Computed values

At the PBEsol on r²SCAN+rVV10 geometries level, a free-standing HfO2 slab (parent phase: tetragonal P42/nmc, orientation: (001), cation layers: 6) (indices based on a 3.6 × 3.6 × 5.2 Å unit cell, F substituted for 1 O per 25 Å² on each face, 2 F per O removed) (remark: not checked against measurements; the film left that phase as it relaxed, and what it became depends on the search) shows a surface excess energy per unit area, averaged over the top and bottom surfaces and referenced to the crystal and free HF and H2O at 0 K of -0.333 J/m^2 and a ΔE vs. bulk m-phase (P21/c) and free HF and H2O at 0 K of 46.8 meV per cation.

At the LDA on r²SCAN+rVV10 geometries level, an isolated GaN(0001) slab of 6 cation planes built from the P6_3mc wurtzite phase (4 H⁺ on the negative surface balanced by as many NH2⁻ on the positive surface, adsorbed in a 35 Å² (2×2) cell) (remark: not checked against measurements; unsure, as the film's gap is nearly or fully closed in r2SCAN+rVV10; includes the effect of the field from its faces' net charge) shows a surface excess energy per unit area relative to the parent crystal and gaseous NH3 at 0 K, averaged over both sides of 0.319 J/m^2, an energy with respect to bulk wurtzite (P63mc) and gas-phase NH3 at 0 K of 58.3 meV per cation and an E(products) − E(reactants) per pair of charges put on the faces when the bare slab takes up NH3 of -3.183 eV.